First-principles data

Within DFT (PBEsol), the CuPt-ordered InAlP2 (11-20) surface (slab thickness = 8.0 Å) is found to have a surface energy per unit area of 0.78 J/m².

the triclinic CuV2O6 (1 0 0) surface (No. 2) (slab thickness = 13.8 Å) was studied in LDA+U (remark: doubtful: it includes the strain energy of another functional's geometry), where its surface energy per unit area equals 0.77 J/m².